compound, space group, system, functional, remark, top optical phonon [cm-1]
W-Pt compound W2Pt3, "I4/mmm, #139", in the unit cell of Cr2Pt3, DFT-r2SCAN, doubtful: it relaxed to a cell whose proportions differ from the given one's by over 8%; without LO-TO splitting, 210
bismuth gallium sulfide (BiGaS3), "P21/m, #11", -, DFT-r2SCAN, without LO-TO splitting, 416